DFT results

Intact adsorbed N2 on pristine C54 TiSi2(001) (θ = 0.64 nm⁻²) was studied in r2SCAN on r2SCAN+rVV10 geometries (remark: the thin slab distorts; the surface is metastable, as it has a lower form; a bond of the surface opens), where its Φ_(surface+adsorbate) equals 3.89 eV. The adsorbed product of the step MoCl4* → MoCl3* + Cl* (earlier: MoCl5 dissociates at its bond to Cl) on bare Mo(110) (coverage 0.89 per nm²) was studied in r2SCAN on r2SCAN+rVV10 geometries (remark: the product may have lower forms), where its Φ_(surface+adsorbate) equals 4.34 eV. Within r2SCAN on r2SCAN+rVV10 geometries, intact adsorbed 1,2,4-triazole on uncovered (110) face of tungsten (θ = 0.88 nm⁻²) is found to have a Φ_(surface+adsorbate) of 4.26 eV. Reacted AsH3 (split into As (on Ru) and 3 × H (on Ru)) on bare Ru(0001) (coverage 0.99 per nm²) was studied in r2SCAN on r2SCAN+rVV10 geometries (remark: other products may be lower), where its Φ_(surface+adsorbate) equals 5.04 eV. Within r2SCAN on r2SCAN+rVV10 geometries, intact adsorbed MoO2Cl2 on uncovered (111) face of iridium (θ = 0.98 nm⁻²) (remark: partly dissociated, with a bond stretched by over 18%; at best metastable, as a reacted form is lower) is found to have a Φ_(surface+adsorbate) of 5.81 eV. Within r2SCAN on r2SCAN+rVV10 geometries, reacted Mo(CO)6 (split into C5MoO5 (on Co and Si) and CO (on Co)) on clean Si-Co-Si trilayer-terminated CoSi2(111) (θ = 0.91 nm⁻²) (remark: other products may be lower) is found to have a Φ_(surface+adsorbate) of 5.40 eV. The adsorbed product of the step MoF6 → MoF5* + F* on uncovered (111) face of rhodium (θ = 1.01 nm⁻²) was studied in r2SCAN on r2SCAN+rVV10 geometries (remark: the product may have lower forms), where its Φ_(surface+adsorbate) equals 5.89 eV. Reacted F2 (split into 2 × F (on Si)) on bare NiSi(010), in the setting Pnma, whose b is the shortest axis (coverage 0.89 per nm²) was studied in r2SCAN on r2SCAN+rVV10 geometries (remark: the thin slab distorts; the surface is metastable, as it has a lower form; other products may be lower), where its Φ_(surface+adsorbate) equals 5.12 eV. Within r2SCAN on r2SCAN+rVV10 geometries, intact adsorbed AlCl3 on bare (110) face of RuAl (θ = 1.00 nm⁻²) (remark: at best metastable, as a reacted form is lower) is found to have a Φ_(surface+adsorbate) of 5.10 eV. Within r2SCAN on r2SCAN+rVV10 geometries, the adsorbed product of the step MoOCl4 → MoOCl3* + Cl* on bare Co(0001) (coverage 1.19 per nm²) (remark: the product may have lower forms) is found to have a Φ_(surface+adsorbate) of 5.01 eV. Reacted AsH3 (split into AsH2 (on Ta) and H (on Ta)) on bare cubic TaN(100), distorted (coverage 0.65 per nm²) was studied in r2SCAN on r2SCAN+rVV10 geometries (remark: the thin slab distorts; the surface is metastable, as it has a lower form; other products may be lower), where its Φ_(surface+adsorbate) equals 3.59 eV. Within r2SCAN on r2SCAN+rVV10 geometries, intact adsorbed 1,3-dimethylimidazol-2-ylidene on uncovered (111) face of copper (θ = 1.14 nm⁻²) is found to have a Φ_(surface+adsorbate) of 2.83 eV.